Computed values

At the r²SCAN+U level, Ba4LaMn3O12 in R-3m shows a nearest neighbours (Mn–O) of 1.81 Å, a nearest neighbours (La–O) of 2.33 Å and a nearest neighbours (Ba–O) of 2.74 Å.
According to r²SCAN, Ac1 Al1 Ir1 O6 in P312 has a nearest neighbours (Al–O) of 1.91 Å, a nearest neighbours (Ir–O) of 1.93 Å and a nearest neighbours (Ac–O) of 2.52 Å.
At the r²SCAN level, Rb2CuCdF6 in P4/mmm shows a nearest neighbours (Cu–F) of 1.95 Å, a nearest neighbours (Cd–F) of 2.21 Å and a nearest neighbours (Rb–F) of 2.94 Å.
According to r²SCAN+rVV10, Ba3 Bi2 Pt1 Sr1 in Immm has a nearest neighbours (Sr–Pt) of 2.82 Å, a nearest neighbours (Ba–Pt) of 2.85 Å and a nearest neighbours (Ba–Bi) of 3.50 Å.
At the r²SCAN+rVV10 level, C2H9N4O5P in P-1 shows a nearest neighbours (H–N) of 1.01 Å, a nearest neighbours (H–O) of 1.01 Å, a nearest neighbours (C–O) of 1.23 Å, a nearest neighbours (C–N) of 1.32 Å and a nearest neighbours (P–O) of 1.51 Å.
According to r²SCAN+rVV10, Cl5 Na1 Np1 in C2/c has a nearest neighbours (Np–Cl) of 2.55 Å and a nearest neighbours (Na–Cl) of 2.74 Å.
According to r²SCAN, Ge2 Ir1 Sr1 in Cmcm has a nearest neighbours (Ir–Ge) of 2.55 Å and a nearest neighbours (Sr–Ir) of 3.19 Å.
At the r²SCAN level, La3 Np1 O8 in Cmcm shows a nearest neighbours (Np–O) of 1.98 Å and a nearest neighbours (La–O) of 2.36 Å.
At the r²SCAN level, Ba1 Pd12 Si6 in R-3m shows a nearest neighbours (Pd–Si) of 2.39 Å and a nearest neighbours (Ba–Pd) of 3.55 Å.
At the r²SCAN level, Ru1 Ta8 W2 in C2/m shows a nearest neighbours (Ta–W) of 2.73 Å and a nearest neighbours (Ta–Ru) of 2.76 Å.
At the r²SCAN+rVV10 level, Mg1 S3 Sb1 Tl1 in P21/m shows a nearest neighbours (Mg–S) of 2.42 Å, a nearest neighbours (Sb–S) of 2.45 Å and a nearest neighbours (Tl–S) of 3.09 Å.
According to r²SCAN+rVV10, Rb2AcPuTe4 in P2/m has a nearest neighbours (Pu–Te) of 3.19 Å, a nearest neighbours (Ac–Te) of 3.32 Å and a nearest neighbours (Rb–Te) of 3.61 Å.
According to r²SCAN, Cs1 F6 K1 Sn1 in P312 has a nearest neighbours (Sn–F) of 1.98 Å, a nearest neighbours (K–F) of 2.63 Å and a nearest neighbours (Cs–F) of 3.03 Å.
According to r²SCAN, RbLi6OsO6 in R-3m has a nearest neighbours (Li–O) of 1.93 Å, a nearest neighbours (Os–O) of 2.00 Å and a nearest neighbours (Rb–Li) of 2.96 Å.
According to r²SCAN+rVV10, Cl6 Cs1 Li1 Zn2 in C2/c has a nearest neighbours (Zn–Cl) of 2.21 Å, a nearest neighbours (Li–Cl) of 2.27 Å and a nearest neighbours (Cs–Cl) of 3.50 Å.
At the r²SCAN level, TlTa3O6(SeO3)2 in P-3m1 shows a nearest neighbours (Se–O) of 1.72 Å, a nearest neighbours (Ta–O) of 1.88 Å and a nearest neighbours (Tl–O) of 3.23 Å.